cubic Ba2NiMoSe6 [Fm-3m, cubic] by SevenNet-0 (machine-learned potential) → atomic volume 26 Å³/atom